| Compound | System | Theory | Nearest surface Rh distance from adsorbate C [Å] | max. C-C bond length (adsorbate) [Å] |
|---|---|---|---|---|
| chd adsorbed on Rh(211) | chd: 1,3-cyclohexadiene | rev-vdW-DF2 | 2.15 | 1.54 |